DFT results

Q: What does LAK on r2SCAN geometries give for an O atom (bonded to 1 Ga and 2 Zn at 1.85 to 1.91 Å) in amorphous Ga-Zn mixed oxide with a molar Ga-to-Zn ratio of 1:5 (melt-quench model no. 2, without defects) (remark: such values missed their lab check; a learned potential made the glass)?
A: The ¹⁷O quadrupolar coupling constant C_Q is 4.71 MHz.

Q: What does optB88-vdW//rev-vdW-DF2 give for the surface reaction CH3C(ads) + O(ads) → CH2C(ads) + OH(ads) on Ru(0001) (remark: not checked against measurements)?
A: The ΔE of reaction with adsorbates at infinite separation is 0.68 eV.

Q: What does r2SCAN with spin–orbit coupling + Boltzmann transport with a constant relaxation time give for AlB2-type ZrB2 (r2SCAN lattice parameters and atomic positions) (remark: the same calculation in r2SCAN missed its lab check on Hall coefficients for a constant mean free path)?
A: The ordinary Hall coefficient R_0 at 295 K in a weak field parallel to a (negative for electron-like carriers) is -23.0 ×10⁻¹⁰ m³/C, the 295 K low-field ordinary Hall coefficient (B along c, electrons negative, holes positive) is -13.9 ×10⁻¹⁰ m³/C and the low-field ordinary Hall constant at 295 K, averaged over field directions (positive if hole-like) is -20.0 ×10⁻¹⁰ m³/C.

Task: estimate the B3LYP-D4/C-PCM with no outer waters result for [Ru(C2H4N4)(OH)(H2O)4]²⁺(aq) (octahedral, doublet, ligand bound by 1 ring N, protonated at ring N; ligand, in any protonation state: 3-amino-1,2,4-triazole).
Answer: highest harmonic vibrational frequency 3801 1/cm

Q: What does r2SCAN+rVV10 give for Cu adatom (single atom) on defect-free freestanding graphene (at its adsorption site) (remark: this method missed its lab check)?
A: The magnitude of z relative to the sheet midplane is 2.08 Å.

Q: What does DFT-r2SCAN give for La interstitial at the Lomer dislocation in Si in Fd-3m (Burgers vector 1/2⟨110⟩, line along ⟨110⟩, glide plane (001), core structure: 5/7 ring, one defect per 15.4 Å of line) (remark: this method missed its lab check; the clean core has a lower form, which was corrected for; the crystal between the cell's cores is strongly sheared)?
A: The segregation energy to the dislocation with E_F at VBM + 0.21 eV, sign chosen so that positive means attraction is 3.97 eV and the segregation energy to the dislocation with E_F at VBM + 0.54 eV, sign chosen so that positive means attraction is 3.99 eV.

Q: What does rev-vdW-DF2//r2SCAN+rVV10 give for the etch step *Zr + *OH + HF(g) + H2O(g) → *Zr-F + H2O(g) + H2O(g) (HF turning OH into H2O, with H2O as the proton's relay) on monoclinic ZrO2(-111), hydroxylated, with 4.5 bridging OH groups per square nanometre (lateral cell area of 1.33 nm²) (remark: not checked against measurements; no saddle was found; the barrier from the intact adsorbed state is unknown)?
A: The overall barrier including desorption (largest rise from any state to a later one) is 1.67 eV.

Q: What does rev-vdW-DF2 give for Al(C2H5)F(a) → Al(C2H5)(a) + F(a) on IrAl(110)-Al/Ir (remark: this method missed its lab check)?
A: The forward barrier E_a,fwd, referenced to the adsorbed reactant is 0.90 eV.

Task: estimate the optB88-vdW//rev-vdW-DF2 result for the reaction Si2* → 2 Si* on Si-terminated CoSi2(111) (remark: the same calculation in rev-vdW-DF2 missed its lab check).
Answer: forward barrier E_a,fwd, referenced to the adsorbed reactant 0.24 eV

Q: What does a collision-limit estimate on ωB97M-V//PBE0-D3(BJ) give for the gas-phase reaction ZrCl4(NH3) → ZrCl4 + NH3 (remark: not checked against measurements)?
A: The upper-bound log10 k(p→∞) at 200 °C, with k in s⁻¹ is 6.6, the upper-bound log10 k(p→∞) at 300 °C, with k in s⁻¹ is 8.4 and the upper-bound log10 k(p→∞) at 400 °C, with k in s⁻¹ is 9.6.

Task: estimate the DFT-HSE06 result for V_O + F near the Si4O5N2/Si(001) interface (0.3 Å deep in a-Si4O5N2, measured from interface 1) (remark: one site in one model; not checked against measurements).
Answer: passivation energy relative to F2 molecules (negative if exothermic) with the Fermi level at Si midgap -3.62 eV and energy of the passivation reaction consuming HF and liberating 1/2 H2, for a Fermi level in the middle of the Si gap (negative values exothermic) -0.71 eV

Task: estimate the ωB97M-V//ωB97X-D3(BJ) result for the gas-phase dissociative electron attachment e⁻ + SiF3(NH3) → SiF2(NH3)⁻ (as loosely held pieces) + F (remark: not checked against measurements).
Answer: E_th (thermochemical, 0 K) 4.28 eV

Q: What does HSE06-D3//r2SCAN+rVV10 give for CH4 adsorption on clean P6_3mc ZnO(10-10) (molecular adsorbate, areal density 0.75 nm⁻²)?
A: The adsorption energy, negative when adsorption is favourable is -0.30 eV.

Task: estimate the rev-vdW-DF2 result for the reaction IrCp(CO)2(g) + 1/2 HCHO(g) → Ir(s) + CpH(g) + 5/2 CO(g) (remark: this method missed its lab check, putting depositions too far uphill).
Answer: ZPE-uncorrected reaction energy (electronic energies only) 1.38 eV, Gibbs free energy change at 200 °C for gaseous reactants and products each at 1 bar -0.13 eV, Gibbs free energy change at 300 °C for gaseous reactants and products each at 1 bar -0.42 eV and Gibbs free energy change at 400 °C for gaseous reactants and products each at 1 bar -0.70 eV

Q: What does ωB97M-V/SMD//B3LYP-D4 give for the reaction of the HF2⁻ anion with SiF3–GeH3 (model compound for SiGe) that cleaves the Si–Ge linkage in water (3 extra explicit H2O, [etchant] = 1 M, associative pathway) (remark: this method missed its lab check; the change with temperature is unreliable; ωB97M-V's barriers for Ge and SiGe are far above those from measured etch rates)?
A: The activation free energy at 80 °C (largest rise from the reactants or any earlier minimum) is 38.6 kJ/mol and the lg(k/s⁻¹) per bond from Eyring theory at 80 °C and c(etchant) = 1 mol/L is 7.2.

Q: What does PBEsol + Boltzmann transport with a constant mean free path give for NiAs-type RhBi in P63/mmc (r2SCAN structure) (remark: the same calculation in r2SCAN missed its lab check; the lattice has imaginary phonons at 295 K in one or more functionals; the mean Hall coefficient's sign depends on the scattering that is assumed)?
A: The ordinary Hall coefficient R_0 at 295 K in a weak field parallel to a (negative for electron-like carriers) is -0.113 ×10⁻¹⁰ m³/C, the 295 K low-field ordinary Hall coefficient (B along c, electrons negative, holes positive) is 0.380 ×10⁻¹⁰ m³/C and the low-field ordinary Hall constant at 295 K, averaged over field directions (positive if hole-like) is 0.051 ×10⁻¹⁰ m³/C.